DFT results

LAK on r2SCAN geometries run on a-Ga-Zn-O (cation ratio Ga:Zn = 2:1), O atom (bonded to 2 Ga and 1 Zn; 3.53 Å from the defect) at interstitial H (charge +1; as a hydroxyl; nearest metals Zn at 2.3 Å, Ga at 2.4 Å, Zn at 2.5 Å, Ga at 2.7 Å and Ga at 3.2 Å) (remark: such values missed their lab check; a learned potential made the glass; includes a lasting rearrangement of the glass) finished: electric quadrupole coupling constant C_Q of the O-17 nucleus = 4.00 MHz
optB88-vdW//rev-vdW-DF2 run on CH2OH on Ir(100) (remark: the same calculation in rev-vdW-DF2 missed its lab check; some starts fell apart, so it may be short-lived) finished: formation energy (gas-phase references: CH4, H2O, H2) = 0.56 eV
r2SCAN-D4/SMD//B3LYP-D4 run on the aqueous cleavage of the Si-C bond of SiF3-CH2SiH3 (a cluster model of SiC or SiCO) by two HF, 3 further explicit waters, etchant at 1 mol/L, its parts already together, associative path (remark: this method missed its lab check; the change with temperature is unreliable) finished: log10 of the per-bond transition state theory rate in s⁻¹ at 80 °C with 1 M preformed etchant complex = -7.0
DFT-r2SCAN run on an N vacancy with added H near the interface of SiO2 on the polar faces of GaN, 5.9 Å into the GaN from interface 2, the N face, (000-1), of GaN against SiO2 (remark: one site in one model; not checked against measurements) finished: binding energy of H relative to a free H atom (positive if bound), charge state +1 before and after binding = 1.39 eV, binding energy of H relative to a free H atom (positive if bound), charge state 0 before and after binding = 2.33 eV, binding energy with respect to free atomic hydrogen for a Fermi level at the GaN conduction-band edge (positive means favourable) = 2.32 eV
TASK run on Ga_As near the Al2O3/cation-terminated In0.5Ga0.5As(001) interface, 0.7 Å into the In0.5Ga0.5As from interface 2, the lower cation-terminated (001) face of In0.5Ga0.5As against Al2O3, at a site bonded to 2 Ga + 2 In (remark: one site in one model; includes a wider rearrangement of the stack; the defect moves or rebonds away from this site; not converged with the cell's size; its depth differs with its charge; the same calculation in HSE06 missed its lab check) finished: effective correlation energy U_eff at charge state 0 = 0.65 eV
r2SCAN+rVV10 run on (111)-oriented CoSi2 with a bare surface ending in the atomic planes Si, Co, Si, surface Si atom (bonded to 3 Co and 3 Si, and to O of the adsorbate; 0.1 Å below the adsorbate-free surface's top heavy atom) beside intact adsorbed tBuOH, coverage 0.91 per nm² finished: minimum bond distance r_min(Si–Co) = 2.27 Å, maximum Si–Co bond length = 2.30 Å, shortest Si–Si bond length = 2.57 Å, maximum bond distance r_max(Si–Si) = 2.60 Å, surface–adsorbate Si–O bond length = 1.88 Å
DFT-PBEsol run on Si(111), with one H on each top Si atom, band of the antisymmetric Si-C stretch of CH3 bonded to Si (mixed with the rock of CH3 bonded to Si; 2 modes per cell) at the reacting site after the step Si-H* + SiMe3(NMe2) → Si-SiMe3* + HNMe2, 1.2 nm² cell (remark: not checked against measurements; the product may have lower forms; rough, from few k-points) finished: IR intensity per cell summed over both in-plane directions = 10 km/mol
DD-PBE0 on HSE06 geometries run on B1 MgO, V_Mg-Ga_Mg, charge +2, spin 3/2, about C2v symmetry, nucleus: Ga with 6 O at 1.97 to 2.10 Å, part of the defect, 3.58 Å from the atom with the most spin finished: ⁶⁹Ga quadrupolar coupling constant CQ = -6.22 MHz, spin-up minus spin-down electron count in the atom's Voronoi cell = -0.001 electrons